{"compound": "Ag₂CuPdF₆", "space_group": "P2₁/c, no. 14", "method": "r²SCAN shifted to the HSE06 gap", "refractive index at long wavelengths": 1.83, "electronic permittivity": 3.37, "refractive index at 589 nm": 1.90, "birefringence at long wavelengths": 0.036, "birefringence at 589 nm": 0.044, "Abbe number": 14}